{"compound": "OH-terminated amorphous InGaZnO4 (6.9 OH nm⁻²)", "system": "surface O atom (bonded to Zn and Ga, and to Sn of the adsorbate; 0.5 Å below the adsorbate-free surface's top heavy atom) beside the adsorbed product of the step O-SnMe(NMe2)2* + H2O → O-SnMe(NMe2)(OH)* + HNMe2 (earlier: SnMe(NMe2)3 binds at O-H and loses NMe2 as HNMe2), 0.86 nm⁻² coverage", "method": "r2SCAN+rVV10", "remark": "one small patch, and a learned potential made the glass; the surface is metastable, as it has a lower form; the product may have lower forms", "r(O-Zn) [Å]": 1.90, "r(O-Ga) [Å]": 1.96, "O–Sn bond length to the adsorbate [Å]": 2.06}